{"compound": "rhombohedral Hf2C", "space_group": "#166", "method": "LDA", "electronic density of states near the Fermi level (within about 0.2 eV) [states/eV per atom]": 0.569, "mean carrier speed at the Fermi energy [10⁵ m/s]": 3.854}
{"compound": "monoclinic ScHf3Te8", "space_group": "#12", "method": "LDA", "remark": "doubtful: it includes the strain energy of another functional's geometry", "E_f [eV/atom]": -0.79}
{"compound": "orthorhombic MnNiGe (001) surface", "space_group": "#62", "system": "thickness t = 7.0 Å", "method": "HSE06", "electron work function [eV]": 4.41}
{"compound": "Sr2Cu3Ga4Ge", "space_group": "P-4m2", "system": "Si substituting for Ga (site 1 of 3), 6.25% Si", "method": "r²SCAN", "electronic density of states near the Fermi level (within about 0.4 eV) [states/eV per atom]": 0.355}
{"compound": "orthorhombic NbPt2", "space_group": "#71", "system": "Cr(Nb) center, on 1 of 9 sublattice sites", "method": "r²SCAN+rVV10", "remark": "doubtful", "total magnetic moment per cell [Bohr magnetons]": 1.976}
{"compound": "monoclinic ZrTi3MoC4", "space_group": "#8", "method": "PBEsol", "computed energy band gap [eV]": 0.00}
{"compound": "Ta2SnO6", "space_group": "C2/c", "system": "Fe substituting for Ta, 1 in 8", "method": "r²SCAN+rVV10", "total magnetic moment per cell [Bohr magnetons]": 3}
{"compound": "cubic Zr6BiSb", "space_group": "#200", "system": "neutral Bi(Sb) center, simulation box of 32 atoms", "method": "r²SCAN", "electronic density of states near the Fermi level (within about 0.4 eV) [states/eV per atom]": 1.234}
{"compound": "orthorhombic Ca2VN3", "space_group": "#36", "system": "Mo(V) center, on 1 of 6 sublattice sites", "method": "HISS", "remark": "doubtful", "computed max. energy gap near EF [eV]": 1.854}
{"compound": "orthorhombic CaPtSb", "space_group": "#62", "method": "HSEsol", "electronic density of states near the Fermi level (within about 0.4 eV) [states/eV per atom]": 0.309}
{"compound": "tetragonal SrPdMnGe2 (100) surface", "space_group": "#119", "system": "thickness t = 6.4 Å", "method": "r²SCAN", "electron work function [eV]": 3.59}
{"compound": "ScOsGe", "space_group": "P-62m", "system": "(10-10) surface, 12.0 Å film", "method": "r²SCAN", "remark": "doubtful: the k-mesh, or the interpolation on it, may be too coarse", "electron work function [eV]": 4.13}